Calculated properties

With DFT (r2SCAN), we obtain for an O atom (bonded to 3 In and 1 Ga; 3.79 Å from the defect) at interstitial H (charge +1; as a hydroxyl; nearest metals In at 2.7 Å, In at 2.7 Å, In at 2.8 Å, In at 3.0 Å and In at 3.1 Å) in amorphous 4:1:1 indium-gallium-zinc oxide (remark: not checked against measurements; a learned potential made the glass; the structure isn't a minimum in HSE06; includes a lasting rearrangement of the glass; without the cell's charged background, about 0.2 eV higher per unit of positive charge; with the core hole its sign may differ) an initial-state oxygen 1s core-electron binding energy minus its mean value in the film without defects of 0.41 eV and an initial-state contribution to the O 1s binding energy shift, referenced to the same atom with no defect present of 0.20 eV.